DFT results

Within r2SCAN+rVV10, the reaction O-H* + MoOCl4 → O-MoOCl3* + HCl on α-cristobalite SiO2(101) with 4.9 Q³ silanols per nm² (surface cell area 1.63 nm²) is found to have a QTAIM charge of the reacting O atom at the transition state of -1.39 e, a QTAIM charge of the reacting H atom at the transition state of 0.53 e, a QTAIM charge of the reacting Mo atom at the transition state of 2.49 e and a QTAIM charge of the reacting Cl atom at the transition state of -0.59 e.